First-principles data

compound & space group & system & method & result & experiment \\
\hline
Na2PtO2 & Immm, no. 71 & - & r2SCAN+rVV10 & density ρ 7.03 g cm⁻³; formation energy with respect to competing phases 59 meV per atom; cohesive energy 4.01 eV per atom & - \\
Cr2NF3 & Imm2, no. 44 & - & r2SCAN+U & density ρ 3.85 g cm⁻³; formation energy with respect to competing phases 369 meV per atom; DOS at the Fermi level 0.26 per eV per atom & - \\
TlCuTiTe3 & P21/m, no. 11 & - & r2SCAN+rVV10 & density ρ 7.16 g cm⁻³; formation energy with respect to competing phases -2 meV per atom; cohesive energy 3.70 eV per atom & - \\
Ag2CoF6 & Pc, no. 7 & - & r2SCAN meta-GGA & density ρ 5.01 g cm⁻³; formation energy with respect to competing phases 32 meV per atom; cohesive energy 3.41 eV per atom & - \\
Zr3S2Cl6 & P-3m1, no. 164 & - & DFT (PBEsol) & density ρ 3.34 g cm⁻³; DOS at the Fermi level 0.48 per eV per atom & - \\
GdLuO2Se & Cmce, no. 64 & - & r2SCAN meta-GGA & density ρ 8.44 g cm⁻³; formation energy with respect to competing phases 51 meV per atom; cohesive energy 6.60 eV per atom & - \\
CsMgVF6 & Imma, no. 74 & - & r2SCAN+U & density ρ 3.85 g cm⁻³; formation energy with respect to competing phases -24 meV per atom & - \\
Zr2TiTe2 & I4/mmm, no. 139 & - & r2SCAN+D4 & density ρ 6.43 g cm⁻³; formation energy with respect to competing phases 49 meV per atom; DOS at the Fermi level 0.47 per eV per atom & - \\
Li5(CN2)N & P-6m2, no. 187 & - & r2SCAN meta-GGA & density ρ 1.69 g cm⁻³; formation energy with respect to competing phases 39 meV per atom; cohesive energy 3.90 eV per atom & - \\
LiCaAs & Pnma, no. 62 & - & r2SCAN meta-GGA & density ρ 3.30 g cm⁻³; cohesive energy 3.41 eV per atom & - \\
LuAuO & P4/nmm, no. 129 & - & optB86b-vdW & density ρ 12.85 g cm⁻³; formation energy with respect to competing phases 81 meV per atom; DOS at the Fermi level 0.08 per eV per atom & - \\
Sr2MnO4 & I4/mmm, no. 139 & - & r2SCAN+rVV10 & density ρ 5.53 g cm⁻³; formation energy with respect to competing phases -29 meV per atom; cohesive energy 5.53 eV per atom & - \\
Ba2AlRuO6 & R-3m, no. 166 & - & r2SCAN meta-GGA & density ρ 6.65 g cm⁻³; formation energy with respect to competing phases 40 meV per atom; cohesive energy 5.62 eV per atom & - \\
BeB2C2 & Pbcm, no. 57 & spin-restricted & DFT (PBE) & density ρ 2.31 g cm⁻³; cohesive energy 6.46 eV per atom; DOS at the Fermi level 0.03 per eV per atom & - \\
Os2Ta8V2O7 & Cmmm, no. 65 & - & DFT (PBE) & density ρ 13.75 g cm⁻³; formation energy with respect to competing phases 115 meV per atom; cohesive energy 7.52 eV per atom; DOS at the Fermi level 0.37 per eV per atom & - \\
Mo5GeB2H & I4/mcm, no. 140 & - & r2SCAN meta-GGA & density ρ 9.11 g cm⁻³; formation energy with respect to competing phases 27 meV per atom; cohesive energy 5.47 eV per atom; DOS at the Fermi level 0.62 per eV per atom & - \\
Rb2KCl3 & P-3m1 & - & DFT (PBE) & density ρ 2.44 g cm⁻³; formation energy with respect to competing phases 3 meV per atom; cohesive energy 3.10 eV per atom & - \\
LiBaInSb2 & P3m1 & no spin & r2SCAN meta-GGA & density ρ 5.13 g cm⁻³; cohesive energy 3.03 eV per atom; DOS at the Fermi level 0.02 per eV per atom & - \\
NaMn2SbTe & P1, no. 1 & - & r2SCAN+rVV10 & density ρ 4.73 g cm⁻³; formation energy with respect to competing phases 52 meV per atom; cohesive energy 3.18 eV per atom & - \\
LaMnGe3 & Pm-3m, no. 221 & - & DFT (PBE) & density ρ 6.53 g cm⁻³; formation energy with respect to competing phases 229 meV per atom; cohesive energy 4.10 eV per atom; DOS at the Fermi level 0.76 per eV per atom & - \\
RbMnF6 & P-1 & - & r2SCAN+U & density ρ 3.58 g cm⁻³; formation energy with respect to competing phases 49 meV per atom & - \\
Be2FeO3 & Cm & - & r2SCAN meta-GGA & density ρ 4.10 g cm⁻³; formation energy with respect to competing phases 113 meV per atom; cohesive energy 5.81 eV per atom & - \\
PbSnS3 & Cmce, no. 64 & - & r2SCAN meta-GGA & density ρ 4.78 g cm⁻³; formation energy with respect to competing phases 60 meV per atom; cohesive energy 3.50 eV per atom & PbSnS3 (orthorhombic, Pnma): density 6.01 g/cm³ (calculated from X-ray cell) \\
MgNbB3H & Cmcm, no. 63 & spin-restricted & r2SCAN meta-GGA & density ρ 4.25 g cm⁻³; cohesive energy 5.23 eV per atom; DOS at the Fermi level 0.17 per eV per atom & - \\